A thin (10-10)-oriented layer of intermetallic Sc3RhCu2 (~8 Å slab cut parallel to {211} of the cubic parent structure, with Au occupying the outermost Cu sites) was studied in r2SCAN, where its work function equals 3.53 eV.
The (001) surface plane of intermetallic AgCu3 (Imma) (t_film = 7.4 Å) was studied in PBEsol, where its work function equals 4.53 eV.
Within r²SCAN+SOC, the (11-20) surface of RhPd (P3m1) (6.8 Å film) is found to have a work function of 4.67 eV.
Within HSE06, the (001) surface plane of intermetallic CaRhBi (Pnma) (t_film = 15.9 Å) (remark: doubtful: the cells may differ in a second way, such as a distortion that only some of them made, so their differences needn't come from the stated change) is found to have a work function of 2.69 eV.
The (100) surface plane of intermetallic Ba3Pd2Ga2 (Immm) (t_film = 8.7 Å) was studied in r²SCAN+SOC, where its work function equals 2.60 eV.
Within HSE06, the (010) surface plane of ordered Mn2Ga0.5Al2.5 (C2/m) (t_film = 7.9 Å) is found to have a work function of 4.50 eV.
Within HSE06, the (110) surface plane of intermetallic Ag4Sn (I4/m) (t_film = 9.2 Å) is found to have a work function of 3.71 eV.
The (10-10) surface plane of intermetallic Ti2RuAl3 (P6_3/mmc) (t_film = 8.8 Å) was studied in HISS+SOC, where its work function equals 3.86 eV.
The (100) surface plane of intermetallic TiTaMo4 (Cmmm) (t_film = 6.7 Å) was studied in HSE06, where its work function equals 4.66 eV.
The (110) surface of Y2ZnIn (P4/mmm) (10.1 Å film) was studied in HSE06, where its work function equals 3.73 eV.
Within PBEsol, a neutral missing sulfur atom (V(S)) in a sheet of ordered NiSe1.5S0.5 (supercell of 36 atoms) (remark: doubtful) is found to have a work function of 5.18 eV.
Within MGGAC, the (001) surface plane of intermetallic BaNiSn (P2_13) (t_film = 13.7 Å) is found to have a work function of 3.02 eV.